Simulation summary

r²SCAN+rVV10 predicts that YInO3 in P63cm has a flatness of the Wulff construction of 1 and a weighted surface energy γ̄ (Wulff shape) of 1.44 J m⁻².
r²SCAN+rVV10 gives Hg2ZnTeS2 in #36 a flatness of the Wulff construction of 1.02, a largest {hkl} Wulff area fraction of 30 %, a weighted surface energy γ̄ (Wulff shape) of 0.377 J m⁻² and an energy of formation of a 5 nm nanocrystal of -0.287 eV atom⁻¹.
DFT (r2SCAN) gives La10MgTi7O30 in #143 a flatness of the Wulff construction of 1.03.
DFT (r2SCAN) gives Mg3BN3 in P4/mmm a flatness of the Wulff construction of 1, a largest {hkl} Wulff area fraction of 58 %, a weighted surface energy γ̄ (Wulff shape) of 1.12 J m⁻², an energy of formation of a 5 nm nanocrystal of -0.877 eV atom⁻¹ and a sphericity of the Wulff shape of 0.806.
r²SCAN+rVV10 gives Cd4ZnS5 in #160 a flatness of the Wulff construction of 1 and a weighted surface energy γ̄ (Wulff shape) of 0.561 J m⁻².
Experiment gives GaAs (zinc-blende, F-43m) a surface energy of 0.86 J/m² ((110) face). r²SCAN+rVV10 predicts that wurtzite gallium arsenide has a flatness of the Wulff construction of 1, a largest {hkl} Wulff area fraction of 41 % and a weighted surface energy γ̄ (Wulff shape) of 0.828 J m⁻².
r²SCAN+rVV10 gives Ca4Al2Si2O11 in #5 a flatness of the Wulff construction of 1.29 and a largest {hkl} Wulff area fraction of 27 %.
DFT (r2SCAN) predicts that Cd3ZnO4 in #31 has a flatness of the Wulff construction of 1.003, a largest {hkl} Wulff area fraction of 27 % and a weighted surface energy γ̄ (Wulff shape) of 1.04 J m⁻².
r²SCAN+rVV10 gives Ge3SiTe4 in #31 a flatness of the Wulff construction of 1.03.
DFT (r2SCAN) gives TlCu2O2 in #74 a flatness of the Wulff construction of 1.1 and a weighted surface energy γ̄ (Wulff shape) of 0.618 J m⁻².
DFT (r2SCAN) gives BaZn3ScGaO7 in P63mc a flatness of the Wulff construction of 1.
r²SCAN+rVV10 predicts that dufrénoysite (Pb2As2S5) has a flatness of the Wulff construction of 1.039.
r²SCAN+rVV10 predicts that Bi25O38 in P1 (remark: with most of the surface rearranged) has a flatness of the Wulff construction of 1.05 and a largest {hkl} Wulff area fraction of 12 %.
r²SCAN+rVV10 predicts that HgCd2Se2S in #36 has a flatness of the Wulff construction of 1.023, a largest {hkl} Wulff area fraction of 28 %, a weighted surface energy γ̄ (Wulff shape) of 0.44 J m⁻² and an energy of formation of a 5 nm nanocrystal of -0.462 eV atom⁻¹.
r²SCAN+rVV10 predicts that Cu2SiS3 in #36 has a flatness of the Wulff construction of 1.27, a largest {hkl} Wulff area fraction of 32 %, a weighted surface energy γ̄ (Wulff shape) of 0.564 J m⁻² and an energy of formation of a 5 nm nanocrystal of -0.471 eV atom⁻¹.
r²SCAN+U predicts that Fe3CrV4O16 in C2 has a flatness of the Wulff construction of 1.03.
r²SCAN+rVV10 predicts that magnesium zirconate in #161 has a flatness of the Wulff construction of 1 and a weighted surface energy γ̄ (Wulff shape) of 1.94 J m⁻².
r²SCAN+rVV10 gives GaAlAsP in #160 a flatness of the Wulff construction of 1.01.
DFT (r2SCAN) predicts that Ca3Ni2O7 in #36 has a flatness of the Wulff construction of 1.48.
DFT (r2SCAN) predicts that Ti5CoSb2 in #140 (remark: with most of the surface rearranged) has a flatness of the Wulff construction of 1, a weighted surface energy γ̄ (Wulff shape) of 1.39 J m⁻² and an energy of formation of a 5 nm nanocrystal of -0.281 eV atom⁻¹.
DFT (r2SCAN) gives Mg3WN4 in Pmn21 a flatness of the Wulff construction of 1.169 and a weighted surface energy γ̄ (Wulff shape) of 1.45 J m⁻².
r²SCAN+rVV10 predicts that wurtzite-stannite copper cadmium germanium sulfide has a flatness of the Wulff construction of 1.472, a largest {hkl} Wulff area fraction of 40 % and a weighted surface energy γ̄ (Wulff shape) of 0.54 J m⁻².
r²SCAN+rVV10 predicts that Cu2MgSiSe4 in #31 has a flatness of the Wulff construction of 1.43, a largest {hkl} Wulff area fraction of 36 % and a weighted surface energy γ̄ (Wulff shape) of 0.47 J m⁻².
DFT (r2SCAN) predicts that LaAg2Bi2 in P4/nmm has a flatness of the Wulff construction of 1.07 and an elongation ratio of the Wulff shape of 1.